DFT results

crystal	case	method	remark	initial-state N 1s BE with the defect minus that without it, for one atom 0.0 Å from the defect center [eV]	initial-state Si 2p BE with the defect minus that without it, for one atom 1.9 Å from the defect center [eV]	initial-state Al 2p BE with the defect minus that without it, for one atom 1.9 Å from the defect center [eV]	defect-induced Ga 2p XPS binding energy shift in the initial-state approximation, averaged over 2 atoms located 2.0 Å from the center of the defect [eV]	initial-state N 1s BE with the defect minus that without it, for one atom 2.7 Å from the defect center [eV]	defect-induced N 1s XPS binding energy shift in the initial-state approximation, averaged over 2 atoms located 2.8 Å from the center of the defect [eV]
Al0.25Ga0.75N capped with Si3N4 on its polar surfaces	N dangling bond (backed by two Ga and one Al) (charge -1; 0.7 Å into the Al0.25Ga0.75N from the interface at the N face (000-1) of Al0.25Ga0.75N; nearest its centre are N at 0.0 Å, Si at 1.9 Å and Al at 1.9 Å) in a stack	PBEsol on HSE06 geometries	atoms' shifts narrowly missed their lab check; one small model of the interface; the defect has rebonded away from its first site	-0.43	-0.36	-0.31	-0.26	-0.66	-0.65